The (110) surface of Mg2Si [Fm-3m] (9.0 Å film) was studied in HSE06 hybrid DFT, where its electron affinity equals 3.12 eV.